Simulation summary

cubic NaMgSb (F-43m), temperature: 300, grain: 50
functional: Boltzmann equation in PET-MAD, on a structure that the potential relaxed and DFT didn't
average phonon thermal conductivity at 300 K from Boltzmann transport with an ML potential: 5.23 W m⁻¹ K⁻¹
lattice thermal conductivity along the most conductive direction at 300 K from the Boltzmann transport equation with a machine-learned potential: 5.23 W m⁻¹ K⁻¹
lattice contribution to the thermal conductivity at 300 K, minimized over direction (Boltzmann equation, ML interatomic potential): 5.23 W m⁻¹ K⁻¹
lattice thermal conductivity anisotropy ratio κ_max/κ_min at 300 K (BTE, machine-learned potential): 1.00
mean lattice contribution to the thermal conductivity at 300 K with all elements monoisotopic (Boltzmann equation, machine-learnt potential): 5.29 W m⁻¹ K⁻¹
average phonon linewidth as a percentage of frequency at 300 K from a BTE calculation with a machine learning potential (MLP): 1.8 %

orthorhombic Li2GeWN4 (Pmn2_1), temperature: 300
functional: Boltzmann equation in PET-MAD, on a structure that the potential relaxed and DFT didn't
average phonon thermal conductivity at 300 K from Boltzmann transport with an ML potential: 24.71 W m⁻¹ K⁻¹
lattice thermal conductivity along the most conductive direction at 300 K from the Boltzmann transport equation with a machine-learned potential: 42.68 W m⁻¹ K⁻¹
lattice contribution to the thermal conductivity at 300 K, minimized over direction (Boltzmann equation, ML interatomic potential): 10.4 W m⁻¹ K⁻¹
lattice thermal conductivity anisotropy ratio κ_max/κ_min at 300 K (BTE, machine-learned potential): 4.10
mean lattice contribution to the thermal conductivity at 300 K with all elements monoisotopic (Boltzmann equation, machine-learnt potential): 26.33 W m⁻¹ K⁻¹
average phonon linewidth as a percentage of frequency at 300 K from a BTE calculation with a machine learning potential (MLP): 0.7 %

CuTh2AsN2 (P63/mmc), temperature: 300
functional: Boltzmann equation in PET-MAD, on a structure that the potential relaxed and DFT didn't
average phonon thermal conductivity at 300 K from Boltzmann transport with an ML potential: 5.07 W m⁻¹ K⁻¹
lattice thermal conductivity along the most conductive direction at 300 K from the Boltzmann transport equation with a machine-learned potential: 6.70 W m⁻¹ K⁻¹
lattice contribution to the thermal conductivity at 300 K, minimized over direction (Boltzmann equation, ML interatomic potential): 1.82 W m⁻¹ K⁻¹
lattice thermal conductivity anisotropy ratio κ_max/κ_min at 300 K (BTE, machine-learned potential): 3.68
mean lattice contribution to the thermal conductivity at 300 K with all elements monoisotopic (Boltzmann equation, machine-learnt potential): 5.10 W m⁻¹ K⁻¹
average phonon linewidth as a percentage of frequency at 300 K from a BTE calculation with a machine learning potential (MLP): 2.2 %

IrAsTe (Pmn21), temperature: 300
functional: Boltzmann equation in PET-MAD, on a structure that the potential relaxed and DFT didn't
average phonon thermal conductivity at 300 K from Boltzmann transport with an ML potential: 25.92 W m⁻¹ K⁻¹
lattice thermal conductivity along the most conductive direction at 300 K from the Boltzmann transport equation with a machine-learned potential: 30.24 W m⁻¹ K⁻¹
lattice contribution to the thermal conductivity at 300 K, minimized over direction (Boltzmann equation, ML interatomic potential): 22.13 W m⁻¹ K⁻¹
lattice thermal conductivity anisotropy ratio κ_max/κ_min at 300 K (BTE, machine-learned potential): 1.37
mean lattice contribution to the thermal conductivity at 300 K with all elements monoisotopic (Boltzmann equation, machine-learnt potential): 26.59 W m⁻¹ K⁻¹
average phonon linewidth as a percentage of frequency at 300 K from a BTE calculation with a machine learning potential (MLP): 0.2 %

LaSeI (P21/c), temperature: 300
functional: Boltzmann equation in PET-MAD, on a structure that the potential relaxed and DFT didn't
average phonon thermal conductivity at 300 K from Boltzmann transport with an ML potential: 1.07 W m⁻¹ K⁻¹
lattice thermal conductivity along the most conductive direction at 300 K from the Boltzmann transport equation with a machine-learned potential: 1.32 W m⁻¹ K⁻¹
lattice contribution to the thermal conductivity at 300 K, minimized over direction (Boltzmann equation, ML interatomic potential): 0.81 W m⁻¹ K⁻¹
lattice thermal conductivity anisotropy ratio κ_max/κ_min at 300 K (BTE, machine-learned potential): 1.63
mean lattice contribution to the thermal conductivity at 300 K with all elements monoisotopic (Boltzmann equation, machine-learnt potential): 1.08 W m⁻¹ K⁻¹
average phonon linewidth as a percentage of frequency at 300 K from a BTE calculation with a machine learning potential (MLP): 2.4 %

rhombohedral Ag2TaSbO6 (R-3), temperature: 300
functional: Boltzmann equation in PET-MAD, on a structure that the potential relaxed and DFT didn't
average phonon thermal conductivity at 300 K from Boltzmann transport with an ML potential: 7.76 W m⁻¹ K⁻¹
lattice thermal conductivity along the most conductive direction at 300 K from the Boltzmann transport equation with a machine-learned potential: 8.08 W m⁻¹ K⁻¹
lattice contribution to the thermal conductivity at 300 K, minimized over direction (Boltzmann equation, ML interatomic potential): 7.59 W m⁻¹ K⁻¹
lattice thermal conductivity anisotropy ratio κ_max/κ_min at 300 K (BTE, machine-learned potential): 1.06
mean lattice contribution to the thermal conductivity at 300 K with all elements monoisotopic (Boltzmann equation, machine-learnt potential): 7.78 W m⁻¹ K⁻¹
average phonon linewidth as a percentage of frequency at 300 K from a BTE calculation with a machine learning potential (MLP): 2.3 %

rhombohedral SrHgO2 (R-3m), temperature: 300
functional: Boltzmann equation in PET-OMat, on a structure that the potential relaxed and DFT didn't
average phonon thermal conductivity at 300 K from Boltzmann transport with an ML potential: 8.56 W m⁻¹ K⁻¹
lattice thermal conductivity along the most conductive direction at 300 K from the Boltzmann transport equation with a machine-learned potential: 12.37 W m⁻¹ K⁻¹
lattice contribution to the thermal conductivity at 300 K, minimized over direction (Boltzmann equation, ML interatomic potential): 6.65 W m⁻¹ K⁻¹
lattice thermal conductivity anisotropy ratio κ_max/κ_min at 300 K (BTE, machine-learned potential): 1.86
mean lattice contribution to the thermal conductivity at 300 K with all elements monoisotopic (Boltzmann equation, machine-learnt potential): 8.61 W m⁻¹ K⁻¹
average phonon linewidth as a percentage of frequency at 300 K from a BTE calculation with a machine learning potential (MLP): 2.8 %

orthorhombic Hg2CdTe2I2 (I2_12_12_1), temperature: 300
functional: Boltzmann equation in PET-MAD, on a structure that the potential relaxed and DFT didn't
average phonon thermal conductivity at 300 K from Boltzmann transport with an ML potential: 0.22 W m⁻¹ K⁻¹
lattice thermal conductivity along the most conductive direction at 300 K from the Boltzmann transport equation with a machine-learned potential: 0.26 W m⁻¹ K⁻¹
lattice contribution to the thermal conductivity at 300 K, minimized over direction (Boltzmann equation, ML interatomic potential): 0.18 W m⁻¹ K⁻¹
lattice thermal conductivity anisotropy ratio κ_max/κ_min at 300 K (BTE, machine-learned potential): 1.45
mean lattice contribution to the thermal conductivity at 300 K with all elements monoisotopic (Boltzmann equation, machine-learnt potential): 0.22 W m⁻¹ K⁻¹
average phonon linewidth as a percentage of frequency at 300 K from a BTE calculation with a machine learning potential (MLP): 6.8 %

orthorhombic CaNb2O4 (Pbcm), temperature: 300
functional: Boltzmann equation in PET-MAD, on a structure that the potential relaxed and DFT didn't
average phonon thermal conductivity at 300 K from Boltzmann transport with an ML potential: 14.83 W m⁻¹ K⁻¹
lattice thermal conductivity along the most conductive direction at 300 K from the Boltzmann transport equation with a machine-learned potential: 20.91 W m⁻¹ K⁻¹
lattice contribution to the thermal conductivity at 300 K, minimized over direction (Boltzmann equation, ML interatomic potential): 6.43 W m⁻¹ K⁻¹
lattice thermal conductivity anisotropy ratio κ_max/κ_min at 300 K (BTE, machine-learned potential): 3.25
mean lattice contribution to the thermal conductivity at 300 K with all elements monoisotopic (Boltzmann equation, machine-learnt potential): 14.98 W m⁻¹ K⁻¹
average phonon linewidth as a percentage of frequency at 300 K from a BTE calculation with a machine learning potential (MLP): 0.7 %

InO (I4/mmm), temperature: 300
functional: Boltzmann equation in PET-MAD, on a structure that the potential relaxed and DFT didn't
average phonon thermal conductivity at 300 K from Boltzmann transport with an ML potential: 13.37 W m⁻¹ K⁻¹
lattice thermal conductivity along the most conductive direction at 300 K from the Boltzmann transport equation with a machine-learned potential: 14.94 W m⁻¹ K⁻¹
lattice contribution to the thermal conductivity at 300 K, minimized over direction (Boltzmann equation, ML interatomic potential): 10.23 W m⁻¹ K⁻¹
lattice thermal conductivity anisotropy ratio κ_max/κ_min at 300 K (BTE, machine-learned potential): 1.46
mean lattice contribution to the thermal conductivity at 300 K with all elements monoisotopic (Boltzmann equation, machine-learnt potential): 13.38 W m⁻¹ K⁻¹
average phonon linewidth as a percentage of frequency at 300 K from a BTE calculation with a machine learning potential (MLP): 2.5 %

orthorhombic TlCuHfS3 (Cmcm), temperature: 300
functional: Boltzmann equation in PET-MAD, on a structure that the potential relaxed and DFT didn't
average phonon thermal conductivity at 300 K from Boltzmann transport with an ML potential: 1.37 W m⁻¹ K⁻¹
lattice thermal conductivity along the most conductive direction at 300 K from the Boltzmann transport equation with a machine-learned potential: 1.97 W m⁻¹ K⁻¹
lattice contribution to the thermal conductivity at 300 K, minimized over direction (Boltzmann equation, ML interatomic potential): 0.34 W m⁻¹ K⁻¹
lattice thermal conductivity anisotropy ratio κ_max/κ_min at 300 K (BTE, machine-learned potential): 5.88
mean lattice contribution to the thermal conductivity at 300 K with all elements monoisotopic (Boltzmann equation, machine-learnt potential): 1.39 W m⁻¹ K⁻¹
average phonon linewidth as a percentage of frequency at 300 K from a BTE calculation with a machine learning potential (MLP): 5.8 %

K2Se (Pnma), temperature: 300
functional: Boltzmann equation in PET-MAD, on a structure that the potential relaxed and DFT didn't
average phonon thermal conductivity at 300 K from Boltzmann transport with an ML potential: 0.69 W m⁻¹ K⁻¹
lattice thermal conductivity along the most conductive direction at 300 K from the Boltzmann transport equation with a machine-learned potential: 0.72 W m⁻¹ K⁻¹
lattice contribution to the thermal conductivity at 300 K, minimized over direction (Boltzmann equation, ML interatomic potential): 0.66 W m⁻¹ K⁻¹
lattice thermal conductivity anisotropy ratio κ_max/κ_min at 300 K (BTE, machine-learned potential): 1.10
mean lattice contribution to the thermal conductivity at 300 K with all elements monoisotopic (Boltzmann equation, machine-learnt potential): 0.69 W m⁻¹ K⁻¹
average phonon linewidth as a percentage of frequency at 300 K from a BTE calculation with a machine learning potential (MLP): 5.5 %

trigonal Na2SiTeO6 (P-31c), temperature: 300
functional: Boltzmann equation in PET-MAD, on a structure that the potential relaxed and DFT didn't
average phonon thermal conductivity at 300 K from Boltzmann transport with an ML potential: 8.07 W m⁻¹ K⁻¹
lattice thermal conductivity along the most conductive direction at 300 K from the Boltzmann transport equation with a machine-learned potential: 10.35 W m⁻¹ K⁻¹
lattice contribution to the thermal conductivity at 300 K, minimized over direction (Boltzmann equation, ML interatomic potential): 3.52 W m⁻¹ K⁻¹
lattice thermal conductivity anisotropy ratio κ_max/κ_min at 300 K (BTE, machine-learned potential): 2.94
mean lattice contribution to the thermal conductivity at 300 K with all elements monoisotopic (Boltzmann equation, machine-learnt potential): 8.16 W m⁻¹ K⁻¹
average phonon linewidth as a percentage of frequency at 300 K from a BTE calculation with a machine learning potential (MLP): 1.3 %

tetragonal CuInSi2P4 (I-4), temperature: 300
functional: Boltzmann equation in PET-MAD, on a structure that the potential relaxed and DFT didn't
average phonon thermal conductivity at 300 K from Boltzmann transport with an ML potential: 15.34 W m⁻¹ K⁻¹
lattice thermal conductivity along the most conductive direction at 300 K from the Boltzmann transport equation with a machine-learned potential: 15.75 W m⁻¹ K⁻¹
lattice contribution to the thermal conductivity at 300 K, minimized over direction (Boltzmann equation, ML interatomic potential): 14.54 W m⁻¹ K⁻¹
lattice thermal conductivity anisotropy ratio κ_max/κ_min at 300 K (BTE, machine-learned potential): 1.08
mean lattice contribution to the thermal conductivity at 300 K with all elements monoisotopic (Boltzmann equation, machine-learnt potential): 15.43 W m⁻¹ K⁻¹
average phonon linewidth as a percentage of frequency at 300 K from a BTE calculation with a machine learning potential (MLP): 0.9 %

trigonal SrZn2N2 (P-3m1), temperature: 300
functional: Boltzmann equation in PET-MAD, on a structure that the potential relaxed and DFT didn't
average phonon thermal conductivity at 300 K from Boltzmann transport with an ML potential: 9.25 W m⁻¹ K⁻¹
lattice thermal conductivity along the most conductive direction at 300 K from the Boltzmann transport equation with a machine-learned potential: 9.67 W m⁻¹ K⁻¹
lattice contribution to the thermal conductivity at 300 K, minimized over direction (Boltzmann equation, ML interatomic potential): 9.04 W m⁻¹ K⁻¹
lattice thermal conductivity anisotropy ratio κ_max/κ_min at 300 K (BTE, machine-learned potential): 1.07
mean lattice contribution to the thermal conductivity at 300 K with all elements monoisotopic (Boltzmann equation, machine-learnt potential): 9.51 W m⁻¹ K⁻¹
average phonon linewidth as a percentage of frequency at 300 K from a BTE calculation with a machine learning potential (MLP): 2.9 %

orthorhombic lithium metathiogermanate (Cmc2_1), temperature: 300
functional: Boltzmann equation in PET-MAD, on a structure that the potential relaxed and DFT didn't
average phonon thermal conductivity at 300 K from Boltzmann transport with an ML potential: 7.85 W m⁻¹ K⁻¹
lattice thermal conductivity along the most conductive direction at 300 K from the Boltzmann transport equation with a machine-learned potential: 14.00 W m⁻¹ K⁻¹
lattice contribution to the thermal conductivity at 300 K, minimized over direction (Boltzmann equation, ML interatomic potential): 4.07 W m⁻¹ K⁻¹
lattice thermal conductivity anisotropy ratio κ_max/κ_min at 300 K (BTE, machine-learned potential): 3.44
mean lattice contribution to the thermal conductivity at 300 K with all elements monoisotopic (Boltzmann equation, machine-learnt potential): 8.05 W m⁻¹ K⁻¹
average phonon linewidth as a percentage of frequency at 300 K from a BTE calculation with a machine learning potential (MLP): 1.4 %